Calculated properties

Formula & Symmetry & System & Method & Remark & Result \\
\hline
Mn$_2$ZnO$_6$ & P$\bar{3}$1m & neutral vacant oxygen site, 27-atom supercell & AM05 & - & electronic DOS in a window of about ±0.4 eV centered on the Fermi energy 0.398 states/eV per atom; spin polarisation near the Fermi level 97.88 %; total spin moment m$_s$ of the cell 14 μ_B; largest atomic spin magnetic moment 2.414 μ_B \\
CrRh$_7$ & Fm$\bar{3}$m & - & HISS & - & electronic DOS in a window of about ±0.4 eV centered on the Fermi energy 0.663 states/eV per atom; spin polarisation near the Fermi level 7.27 %; largest atomic spin magnetic moment 3.598 μ_B \\
Ba$_3$Nb$_4$O$_{12}$ & Im$\bar{3}$m & calcium on the barium site, substitution level 1/6 & BLYP & doubtful & electronic DOS in a window of about ±0.4 eV centered on the Fermi energy 0.176 states/eV per atom \\
CdSnS2 & P4/mmm & - & HSE12 & - & electronic DOS in a window of about ±0.4 eV centered on the Fermi energy 0.098 states/eV per atom \\
SrMg$_2$PtIn & I4mm & silver on the indium site, substitution level 1/5 & HISS & - & electronic DOS in a window of about ±0.4 eV centered on the Fermi energy 0.419 states/eV per atom \\
Ti2Ni-type Hf$_2$Rh & - & scandium on the hafnium site (6-fold site), substitution level 1/16 & MS-B86bl & - & electronic DOS in a window of about ±0.4 eV centered on the Fermi energy 0.883 states/eV per atom \\
MgMnSi & P4/nmm & neutral vacant manganese site, 24-atom supercell & r²SCAN & - & electronic DOS in a window of about ±0.4 eV centered on the Fermi energy 0.477 states/eV per atom; spin polarisation near the Fermi level -10.80 %; total spin moment m$_s$ of the cell 18.7 μ_B; largest atomic spin magnetic moment 3.149 μ_B \\
AuTi$_{3}$N & Pm$\bar{3}$m & neutral nitrogen monovacancy (VN), calculated in a cell of 35 atoms & r2SCAN+rVV10 & - & electronic DOS in a window of about ±0.4 eV centered on the Fermi energy 0.709 states/eV per atom; spin polarisation near the Fermi level 28.36 %; total spin moment m$_s$ of the cell 8.32 μ_B; largest atomic spin magnetic moment 0.661 μ_B \\
PdNiGe & P4/nmm & - & HSE & - & electronic DOS in a window of about ±0.4 eV centered on the Fermi energy 0.142 states/eV per atom \\
Y$_3$Rh$_9$Sn$_3$Si$_2$ & P$\bar{6}$2m & neutral antisite tin on the silicon sublattice, 34-atom supercell & mTASK & - & electronic DOS in a window of about ±0.4 eV centered on the Fermi energy 0.247 states/eV per atom \\
Ti2GaC MAX phase & P63/mmc & Hf substituting for Ti, 1 in 16 & r2SCAN+SOC & - & electronic DOS in a window of about ±0.4 eV centered on the Fermi energy 0.352 states/eV per atom \\
Ti$_2$Pd$_5$ & P$\bar{1}$ & zirconium on the titanium site, substitution level 1/8 & HSE & - & electronic DOS in a window of about ±0.4 eV centered on the Fermi energy 0.448 states/eV per atom \\